First-principles data

* tetragonal (P42/nmc) Hf0.5Zr0.5O2, stress-free, one quasi-random Hf16Zr16O64 cell: r²SCAN+rVV10 effective coordination number of Hf 6.6, mean bond length of Hf 2.141 Å, effective coordination number of Zr 6.7, mean bond length of Zr 2.154 Å, effective coordination number of O 3.3, mean bond length of O 2.147 Å